Simulation summary

Task: estimate the r²SCAN result for K2Ba2SCl4 (Pmm2, #25).
Answer: volume 31.8 Å3/atom

Task: estimate the r²SCAN result for Cu2ZnGa (Pmn21) (no spin).
Answer: volume 12.8 Å3/atom

Q: What does r²SCAN+rVV10 give for the Ni-Cu-Cd-Zn compound Ni2Cu3Cd4Zn3 (Amm2, #38)?
A: The volume is 14.3 Å3/atom.

Task: estimate the r²SCAN result for AlNbO4 (I41md).
Answer: volume 10.3 Å3/atom

Q: What does r²SCAN+D4 give for BiSb (bismuth antimonide) (Pnma, #62)?
A: The volume is 34.0 Å3/atom.

Q: What does r²SCAN give for the Pd-Ag-Ga compound PdAgGa2 (P4/mmm, #123)?
A: The volume is 15.7 Å3/atom.

Task: estimate the rev-vdW-DF2 result for La12Cu5AlSi3Se12S16 (P1).
Answer: volume 23.2 Å3/atom

Task: estimate the r²SCAN+U result for CsCuCoF6 (cesium copper cobalt fluoride) (C2/c, #15).
Answer: volume 15.3 Å3/atom

Task: estimate the r²SCAN+U result for NbW3O8 (niobium tungsten oxide) (Imm2, #44).
Answer: volume 11.8 Å3/atom

Q: What does r²SCAN give for VNiB (vanadium nickel boride) (Pnma, #62)?
A: The volume is 9.4 Å3/atom.

Q: What does r²SCAN give for Mn3Ni3N2 (manganese nickel nitride) (C2, #5)?
A: The volume is 10.8 Å3/atom.

Q: What does r²SCAN+rVV10 give for ScMn3P3 (scandium manganese phosphide) (P2_1/m, #11)?
A: The volume is 16.0 Å3/atom.

Q: What does r²SCAN+U+rVV10 give for Mn(O2)(OH)2·2H2O (P2_1/c, #14)?
A: The volume is 7.8 Å3/atom.

Q: What does r²SCAN give for LaRhSiO5 (P2_12_12_1, #19) (spin-paired calculation)?
A: The volume is 12.0 Å3/atom.

Task: estimate the r²SCAN result for TaCo4Ge4 (P21).
Answer: volume 13.7 Å3/atom

Q: What does r²SCAN give for ordered KBa3CrZr0.5Ti0.5Ru2O12 (C2/m, #12)?
A: The volume is 12.7 Å3/atom.